{"compound": "Ag2BeSnTe4", "space_group": "I-4", "method": "a photovoltaic cell's simulation (drift-diffusion, with HSE06's gap and AMSET on r2SCAN's bands)", "optical-to-electrical conversion efficiency under 638 nm laser irradiation [%]": 22.7, "fill factor under 638 nm laser illumination [%]": 76, "short-circuit responsivity under a 638 nm laser [mA/W]": 515, "V_oc under 638 nm laser irradiation [V]": 0.58}
{"compound": "LaNiO2(O2)", "space_group": "P2_1/c", "method": "r²SCAN", "net magnetization [μ_B/atom]": 0.0}